Simulation summary

non-crystalline InGaZnO4 formed by cooling at 3 kelvin per picosecond, O atom (bonded to 1 In and 2 Ga at 1.87 to 2.23 Å), quenched structure 7, no defects / LAK on r²SCAN geometries (remark: such values missed their lab check; a learned potential made the glass) / ¹⁷O C_Q 5.92 MHz